Simulation summary

## NiAs-type barium oxide [P6$_{3}$/mmc], As-for-O substitution, 1 out of 24
GGA-PBEsol results
total spin moment per cell: 1 μB

## anti-PbCl2-type cesium sulfide, neutral Cs vacancy (4-fold site), 48-atom supercell
HSE results
calculated largest spacing between adjacent energy levels near the Fermi level: 3.105 eV
calculated electronic gap between occupied and empty levels: 0.000 eV

## PdAg$_{3}$ [Pmmn], (100) surface, 11.6 Å thick film
TASK results
electron work function: 4.07 eV

## Ta$_{8}$W [I4/mmm], neutral antisite W on the Ta sublattice (14-fold site), 27-atom supercell
HSE results
average DOS within approximately ±0.4 eV of the Fermi level: 0.948 states/eV per atom

## CsLaTe2 [R3m], Bi substituting for Te (site 1 of 2), 1 in 14
GGA-PBEsol results
substitution energy E$_{sub}$: 2.62 eV

## Y$_{2}$Pd$_{3}$Ga$_{4}$Al [P-4m2]
r²SCAN results
average DOS within approximately ±0.4 eV of the Fermi level: 0.464 states/eV per atom

## RuIrPd [P3m1]
GGA-PBEsol results
volume: 14.0 Å^3/atom

## Hf$_{5}$C$_{4}$N [Immm], (010) surface, 9.2 Å thick film
r2SCAN+SOC results
electron work function: 3.40 eV